First-principles data

compound, case, method, mean electron effective mass [m_e], experimental value
fcc Ar, at 4 GPa, rVV10, 0.46, "Ar (solid, Fm-3m) at ambient pressure: electron mass = 0.45 m_e (from Wannier series of CH3I impurity, impurity exciton spectra)"